DFT results

CaGe2Mn [P21/m] was studied in DFT (r2SCAN), where its mean atoms-in-molecules (AIM) basin volume for Ca equals 14.6 Å^3, its mean atoms-in-molecules (AIM) basin volume for Mn equals 15.1 Å^3 and its mean atoms-in-molecules (AIM) basin volume for Ge equals 25.7 Å^3.